* 1T-hafnium(IV) sulfide: PET-OMat-S+D3(BJ) (machine-learned potential) direction-averaged lattice contribution to the thermal conductivity at 300 K 11.06 W m-1 K-1, κph(300 K) perpendicular to the c axis 15.05 W m-1 K-1, lattice thermal conductivity κL along c at 300 K 3.087 W m-1 K-1, average κL at 300 K (isotopically pure) 11.13 W m-1 K-1
* tetragonal Ti2N2O [I4/mmm]: r2SCAN meta-GGA (remark: doubtful: two programs disagree under PBEsol) direction-averaged lattice contribution to the thermal conductivity at 300 K 24.02 W m-1 K-1, κph(300 K) perpendicular to the c axis 24.67 W m-1 K-1, average κL at 300 K (isotopically pure) 24.18 W m-1 K-1
* hexagonal KCuTe [P6_3/mmc]: PET-OMat-S+D3(BJ) (machine-learned potential) direction-averaged lattice contribution to the thermal conductivity at 300 K 2.705 W m-1 K-1, κph(300 K) perpendicular to the c axis 3.449 W m-1 K-1, lattice thermal conductivity κL along c at 300 K 1.219 W m-1 K-1, average κL at 300 K (isotopically pure) 2.737 W m-1 K-1
* diamond-cubic Ge [Fd-3m], at 2 GPa: r2SCAN meta-GGA direction-averaged lattice contribution to the thermal conductivity at 300 K 65.78 W m-1 K-1, average κL at 300 K (isotopically pure) 74.67 W m-1 K-1; vs lab value: Ge (diamond, Fd-3m) at ambient pressure: thermal conductivity = 60.2 W/(m K) (300 K)
* rhombohedral Li4CaP2 [R-3m]: r2SCAN meta-GGA direction-averaged lattice contribution to the thermal conductivity at 300 K 3.632 W m-1 K-1, κph(300 K) perpendicular to the c axis 4.020 W m-1 K-1, lattice thermal conductivity κL along c at 300 K 2.856 W m-1 K-1, average κL at 300 K (isotopically pure) 3.676 W m-1 K-1
* cubic ordered ZnSe0.25S0.75 [P-43m]: r2SCAN meta-GGA direction-averaged lattice contribution to the thermal conductivity at 300 K 20.05 W m-1 K-1, average κL at 300 K (isotopically pure) 21.40 W m-1 K-1
* orthorhombic GaAl2As3 [Imm2], under 3 GPa pressure: PET-OMat-S (machine-learned potential) direction-averaged lattice contribution to the thermal conductivity at 300 K 42.32 W m-1 K-1, average κL at 300 K (isotopically pure) 42.76 W m-1 K-1
* tetragonal Ba2HfO4 [I4/mmm]: r2SCAN meta-GGA (remark: doubtful) direction-averaged lattice contribution to the thermal conductivity at 300 K 4.432 W m-1 K-1, κph(300 K) perpendicular to the c axis 4.966 W m-1 K-1, lattice thermal conductivity κL along c at 300 K 3.365 W m-1 K-1, average κL at 300 K (isotopically pure) 4.442 W m-1 K-1
* cubic Ba2AlVO6 [Fm-3m]: DFT (PBEsol) (remark: doubtful) direction-averaged lattice contribution to the thermal conductivity at 300 K 5.678 W m-1 K-1, average κL at 300 K (isotopically pure) 5.692 W m-1 K-1
* Hf3TiO8 [P-43m]: PET-OMat-S (machine-learned potential) direction-averaged lattice contribution to the thermal conductivity at 300 K 3.482 W m-1 K-1, average κL at 300 K (isotopically pure) 3.486 W m-1 K-1
* B2NP [Pmc21], +1.2% biaxial strain in the (001) plane: PET-OMat-S (machine-learned potential) direction-averaged lattice contribution to the thermal conductivity at 300 K 73.34 W m-1 K-1, average κL at 300 K (isotopically pure) 77.47 W m-1 K-1
* tetragonal titanium orthosilicate [I4_1/amd]: PET-OMat-S+D3(BJ) (machine-learned potential) direction-averaged lattice contribution to the thermal conductivity at 300 K 9.158 W m-1 K-1, κph(300 K) perpendicular to the c axis 9.369 W m-1 K-1, lattice thermal conductivity κL along c at 300 K 8.738 W m-1 K-1, average κL at 300 K (isotopically pure) 9.215 W m-1 K-1